Calculated properties

Q: What does PBEsol+U give for a bromine atom occupying a sulfur lattice site (site 2 of 2) in monoclinic Cu2MgSiS3Se in Cm, no. 8 (1 of 12 replaced)?
A: The net magnetic moment of the simulation cell (spin only) is 0.998 Bohr magnetons and the maximum site-projected spin moment is 0.231 Bohr magnetons.

Task: estimate the PBEsol result for a monoclinic Al6MoNb(0 1 0) slab in C2/m, no. 12 (7.7 Å thin film).
Answer: surface energy 1.99 J m⁻²

Task: estimate the MACE-MPA-0 (machine-learned potential) result for orthorhombic Pd6Cu2Co in Immm, no. 71.
Answer: vt (polycrystal) 2.163 km s⁻¹ and Debye temperature (elastic) 298.0 K

Task: estimate the r²SCAN+D3(BJ) result for a two-dimensional (2D) nanosheet of monoclinic Ni2TaS3 in P21/m, no. 11 (1-layer).
Answer: cleavage energy 0.48 J m⁻²

Task: estimate the HSE06 result for Mg9Zr3ZnCu23 in P31m.
Answer: density of states N(E) averaged over approximately EF ± 0.4 eV 0.345 states/eV per atom

Q: What does LDA give for a monoclinic Sn2Pb3Se2Te3(1 0 0) slab in C2/m, no. 12 (19.1 Å thin film) (remark: doubtful: it includes the strain energy of another functional's geometry)?
A: The surface energy is 0.51 J m⁻².

Q: What does r2SCAN give for a thin (11-20)-oriented layer of ZnKP (roughly 10 angstroms thick, using the ordered phase's crystallographic axes, outermost potassium atoms replaced by cesium)?
A: The theoretical lowest direct bandgap is 1.475 eV.

Q: What does SG4 give for a neutral barium monovacancy in trigonal AuPt2Ba6 in P-31m, no. 162 (27 atoms per supercell, pure elements as reference) (remark: doubtful: it includes the strain energy of another functional's geometry)?
A: The defect formation enthalpy ΔHf is 2.28 eV.

Q: What does LDA give for a CsCl-type CdAg(1 1 0) slab (11.7 Å thin film) (remark: doubtful)?
A: The density of states N(E) averaged over approximately EF ± 0.2 eV is 0.363 states/eV per atom.

Q: What does MACE-MPA-0 (machine-learned potential) give for PdNi2 in Immm?
A: The formation energy is 0.04 eV/atom.

Task: estimate the LDA result for orthorhombic CuCoMgO3 in Pmn21, no. 31 (remark: doubtful: it includes the strain energy of another functional's geometry).
Answer: formation energy referenced to the Pmmn phases of MgCu2O3 and MgCo2O3 1.791 meV/atom

Task: estimate the HSE06 result for a chlorine atom occupying a tellurium lattice site (site 3 of 4) in trigonal ordered ZnSe0.5Te0.5 in P3m1, no. 156 (1 of 12 replaced) (remark: doubtful).
Answer: substitution energy E_sub 1.13 eV

Task: estimate the LDA result for a scandium atom occupying a tungsten lattice site (site 1 of 3) in trigonal ordered W0.75Mo0.25S1.25Te0.75 in P3m1, no. 156 (1 of 9 replaced) (remark: doubtful).
Answer: net magnetic moment of the simulation cell (spin only) 0.011 Bohr magnetons and maximum site-projected spin moment 0.002 Bohr magnetons

Task: estimate the r2SCAN result for TiCu5Au4 in C2/m.
Answer: formation energy -0.13 eV/atom

Q: What does MACE-MPA-0 (machine-learned potential) give for orthorhombic Cd5Sc6Si in Cmmm, no. 65?
A: The Debye temperature (elastic) is 269.7 K.

Task: estimate the r²SCAN+rVV10 result for a sheet of MgBi2Te4 in R-3m (2 layers).
Answer: conduction band minimum below the vacuum level 4.00 eV